{"compound": "Mg2NbN3", "space_group": "C2/c", "method": "DFT (r2SCAN)", "density [g/cm³]": 4.14, "cohesive energy [eV/atom]": 5.28}
{"compound": "NiPS3 (nickel phosphorus trisulfide)", "space_group": "C2/m", "method": "r2SCAN+rVV10", "density [g/cm³]": 3.33, "energy above competing phases [meV/atom]": -63, "cohesive energy [eV/atom]": 3.96}
{"compound": "alpha-strontium cyanamide", "method": "DFT (r2SCAN)", "density [g/cm³]": 3.18, "energy above competing phases [meV/atom]": -416, "cohesive energy [eV/atom]": 5.73}
{"compound": "vanadium dioxide(M1)", "experimental value": "density 4.65 g/cm³ (monoclinic, X-ray density)", "method": "r2SCAN+U", "density [g/cm³]": 4.64, "energy above competing phases [meV/atom]": -17}
{"compound": "KHgBO3", "space_group": "P2_1/m", "method": "DFT (r2SCAN)", "density [g/cm³]": 5.36, "energy above competing phases [meV/atom]": 73, "cohesive energy [eV/atom]": 4.36}
{"compound": "Rb6K3Rh2O9", "space_group": "P1", "method": "DFT (r2SCAN)", "density [g/cm³]": 3.99, "energy above competing phases [meV/atom]": 66, "cohesive energy [eV/atom]": 3.38, "states at Fermi level [per eV per atom]": 0.26}
{"compound": "Lu2OsIr3B4", "space_group": "C2", "method": "DFT (r2SCAN)", "density [g/cm³]": 13.46, "cohesive energy [eV/atom]": 7.01, "states at Fermi level [per eV per atom]": 0.40}
{"compound": "Ti2WB6", "space_group": "P6/mmm", "method": "DFT (PBE)", "density [g/cm³]": 7.40, "energy above competing phases [meV/atom]": 29, "cohesive energy [eV/atom]": 7.07, "states at Fermi level [per eV per atom]": 0.29}
{"compound": "ZrI3 (zirconium triiodide)", "space_group": "Pmmn", "experimental value": "ZrI3 (hexagonal, P63/mcm): density 5.18 g/cm³", "method": "r2SCAN+rVV10", "density [g/cm³]": 5.11, "energy above competing phases [meV/atom]": -57, "cohesive energy [eV/atom]": 3.70}
{"compound": "Ra2BaWO6", "space_group": "I4/m", "method": "DFT (r2SCAN)", "density [g/cm³]": 8.25, "energy above competing phases [meV/atom]": -11, "cohesive energy [eV/atom]": 5.85}
{"compound": "ZrTiB4", "space_group": "P6/mmm", "method": "DFT (r2SCAN)", "density [g/cm³]": 5.37, "energy above competing phases [meV/atom]": 19, "cohesive energy [eV/atom]": 6.93, "states at Fermi level [per eV per atom]": 0.12}
{"compound": "La4Mn2Fe2O11", "space_group": "P1", "method": "DFT (r2SCAN)", "density [g/cm³]": 6.55, "energy above competing phases [meV/atom]": 86, "cohesive energy [eV/atom]": 6.10, "states at Fermi level [per eV per atom]": 0.12}
{"compound": "KMgP", "space_group": "P4/nmm", "method": "DFT (r2SCAN)", "density [g/cm³]": 2.10, "energy above competing phases [meV/atom]": -167, "cohesive energy [eV/atom]": 2.79}
{"compound": "PdV2S4", "space_group": "I-4m2", "method": "DFT (r2SCAN)", "density [g/cm³]": 4.67, "cohesive energy [eV/atom]": 4.53, "states at Fermi level [per eV per atom]": 0.178}
{"compound": "Ti5B4N3", "space_group": "P-3m1", "method": "DFT (PBE)", "density [g/cm³]": 4.95, "energy above competing phases [meV/atom]": 27, "cohesive energy [eV/atom]": 6.97, "states at Fermi level [per eV per atom]": 0.40}
{"compound": "Hf2Ta2Si2O13", "space_group": "C2", "method": "DFT (PBE)", "density [g/cm³]": 5.89, "energy above competing phases [meV/atom]": 86, "cohesive energy [eV/atom]": 7.09}